DFT results

When ScGa3O6 (space group R3, rhombohedral) (carriers: electrons) is calculated with PBEsol, with HSE06's band energies, the relative contribution of acoustic phonons to the resistivity for conduction electrons, to the nearest 5 per cent is 5 % and the electron density-of-states effective mass (HSE06) is 0.33 m_e.
When ordered Ga0.5Al0.5P (space group P-4m2, tetragonal) (carriers: electrons) is calculated with PBEsol, with HSE06's band energies, the relative contribution of acoustic phonons to the resistivity for conduction electrons, to the nearest 5 per cent is 35 %, the electron density-of-states effective mass (HSE06) is 1.05 m_e and the valley factor for n-type carriers is 3.2.
When wurtzite AlSb (space group P63mc) (carriers: electrons) is calculated with PBEsol, with HSE06's band energies, the relative contribution of acoustic phonons to the resistivity for conduction electrons, to the nearest 5 per cent is 35 % and the electron density-of-states effective mass (HSE06) is 1.05 m_e.
We ran PBEsol, with HSE06's band energies on Zn2AuAlSe4 (space group I-42m, tetragonal) (carriers: electrons) and found that its relative contribution of acoustic phonons to the resistivity for conduction electrons, to the nearest 5 per cent is 5 % and its electron density-of-states effective mass (HSE06) is 0.13 m_e.
When ordered Ge0.125Si0.875C (space group P-4m2, tetragonal) (carriers: electrons) is calculated with PBEsol, with HSE06's band energies, the relative contribution of acoustic phonons to the resistivity for conduction electrons, to the nearest 5 per cent is 30 % and the electron density-of-states effective mass (HSE06) is 0.48 m_e.
When LaBiO3 (space group R-3) (carriers: electrons) is calculated with PBEsol, with HSE06's band energies, the relative contribution of acoustic phonons to the resistivity for conduction electrons, to the nearest 5 per cent is 10 % and the electron density-of-states effective mass (HSE06) is 2.07 m_e.
When BaMg2Sb2 (space group P-3m1, trigonal) (carriers: electrons) is calculated with PBEsol, with HSE06's band energies, the relative contribution of acoustic phonons to the resistivity for conduction electrons, to the nearest 5 per cent is 10 % and the electron density-of-states effective mass (HSE06) is 1.17 m_e.
We ran PBEsol, with HSE06's band energies on Cd2P2Se6 (space group R-3) and found that its relative contribution of acoustic phonons to the resistivity for conduction electrons, to the nearest 5 per cent is 0.00 %, its electron momentum scattering time is 28 fs, its mobility of electrons along the most favourable axis, calculated with full matrix elements is 290 cm²/Vs, its n-type Seebeck coefficient magnitude predicted by that model for 10¹⁸ carriers/cm³ is 320 uV/K, its electron density-of-states effective mass (HSE06) is 0.27 m_e and its μn (basal plane) is 290 cm²/Vs.
When ordered Mg0.75Hg0.25Te (space group I-42m, tetragonal) (carriers: electrons) is calculated with PBEsol, with HSE06's band energies, the relative contribution of acoustic phonons to the resistivity for conduction electrons, to the nearest 5 per cent is 0.00 % and the electron density-of-states effective mass (HSE06) is 0.18 m_e.
When ordered Mg0.125Zn0.875Se (space group F-43m, cubic) is calculated with PBEsol, with HSE06's band energies, the relative contribution of acoustic phonons to the resistivity for conduction electrons, to the nearest 5 per cent is 0.00 %, the electron momentum scattering time is 53 fs, the mobility of electrons along the most favourable axis, calculated with full matrix elements is 630 cm²/Vs, the n-type Seebeck coefficient magnitude predicted by that model for 10¹⁸ carriers/cm³ is 220 uV/K, the electron density-of-states effective mass (HSE06) is 0.14 m_e and the electron weighted mobility μw (mobility × DOS mass^(3/2)) is 33 cm²/Vs.
We ran PBEsol, with HSE06's band energies on As2Te2Se (space group R-3m, rhombohedral) (carriers: electrons) and found that its relative contribution of acoustic phonons to the resistivity for conduction electrons, to the nearest 5 per cent is 0.00 % and its electron density-of-states effective mass (HSE06) is 0.15 m_e.
When AgCuAl2S4 (space group I-42m) is calculated with PBEsol, with HSE06's band energies, the relative contribution of acoustic phonons to the resistivity for conduction electrons, to the nearest 5 per cent is 5 %, the electron momentum scattering time is 71 fs, the mobility of electrons along the most favourable axis, calculated with full matrix elements is 500 cm²/Vs, the n-type Seebeck coefficient magnitude predicted by that model for 10¹⁸ carriers/cm³ is 270 uV/K, the electron density-of-states effective mass (HSE06) is 0.25 m_e and the basal-plane electron mobility (tetragonal, trigonal or hexagonal crystal) is 500 cm²/Vs.
We ran PBEsol, with HSE06's band energies on CuHgZnAlS4 (space group I-4, tetragonal) (carriers: electrons) and found that its relative contribution of acoustic phonons to the resistivity for conduction electrons, to the nearest 5 per cent is 5 % and its electron density-of-states effective mass (HSE06) is 0.21 m_e.
We ran PBEsol, with HSE06's band energies on chalcopyrite CuBS2 (carriers: both) and found that its relative contribution of acoustic phonons to the resistivity for conduction electrons, to the nearest 5 per cent is 30 %, its electron density-of-states effective mass (HSE06) is 0.43 m_e, its hole mobility along the highest-mobility axis (full matrix elements) is 510 cm²/Vs, its basal-plane hole mobility (tetragonal, trigonal or hexagonal crystal) is 390 cm²/Vs, its μh along c (tetragonal, trigonal or hexagonal) is 510 cm²/Vs and its weighted hole mobility μ(m*_DOS/me)^(3/2) is 290 cm²/Vs.
When ordered Cd0.5Zn0.5Se (space group P3m1, trigonal) (carriers: electrons) is calculated with PBEsol, with HSE06's band energies, the relative contribution of acoustic phonons to the resistivity for conduction electrons, to the nearest 5 per cent is 5 % and the electron density-of-states effective mass (HSE06) is 0.13 m_e.
When Mg3TeO6 (space group R3, rhombohedral) (carriers: electrons) is calculated with PBEsol, with HSE06's band energies, the relative contribution of acoustic phonons to the resistivity for conduction electrons, to the nearest 5 per cent is 5 % and the electron density-of-states effective mass (HSE06) is 0.45 m_e.
We ran PBEsol, with HSE06's band energies on 2H-MoSe2 and found that its relative contribution of acoustic phonons to the resistivity for conduction electrons, to the nearest 5 per cent is 15 %, its electron momentum scattering time is 53 fs, its mobility of electrons along the most favourable axis, calculated with full matrix elements is 170 cm²/Vs, its n-type Seebeck coefficient magnitude predicted by that model for 10¹⁸ carriers/cm³ is 510 uV/K, its electron density-of-states effective mass (HSE06) is 2.01 m_e and its basal-plane electron mobility (tetragonal, trigonal or hexagonal crystal) is 150 cm²/Vs.
We ran PBEsol, with HSE06's band energies on Ag2HgSiTeS3 (space group Cm, monoclinic) and found that its relative contribution of acoustic phonons to the resistivity for conduction electrons, to the nearest 5 per cent is 5 %, its electron momentum scattering time is 41 fs, its mobility of electrons along the most favourable axis, calculated with full matrix elements is 350 cm²/Vs, its n-type Seebeck coefficient magnitude predicted by that model for 10¹⁸ carriers/cm³ is 290 uV/K, its electron density-of-states effective mass (HSE06) is 0.24 m_e and its electron weighted mobility μw (mobility × DOS mass^(3/2)) is 35 cm²/Vs.
When stannite-type CuZn2GaSe4 (carriers: electrons) is calculated with PBEsol, with HSE06's band energies, the relative contribution of acoustic phonons to the resistivity for conduction electrons, to the nearest 5 per cent is 0.00 % and the electron density-of-states effective mass (HSE06) is 0.13 m_e.